HSE06 hybrid DFT gives Ga4SbAs3 in P63mc a formation energy per atom of -0.39 eV atom⁻¹.
r2SCAN meta-GGA predicts that HZn2PS5 in P-1 has an average electron effective mass of 1.34 m_e.
DD-r2SCANH predicts that C16H11IO in P1 has a calculated lowest direct bandgap of 4.179 eV.
PET-MAD-S 1.6 (machine-learned potential) gives Ta2TiMo5 in I4/mmm a volume per atom of 16.3 Å³ per atom.
rev-vdW-DF2 gives BBr3 in P63/m (at 8 GPa) an elastic stiffness constant C33 of 77.87 GPa, an elastic stiffness constant C44 of 15.46 GPa and an isotropic Poisson ratio (VRH) of 0.290.
r2SCAN meta-GGA predicts that WTi2Si3 in Amm2 has a calculated energy gap of 0.00 eV.
r2SCAN+D3(BJ)-ATM gives C2H6IAs in Pbca a calculated energy gap of 3.14 eV.
HSE06 hybrid DFT predicts that YSc2InP in P4/mmm has a calculated energy gap of 0.00 eV.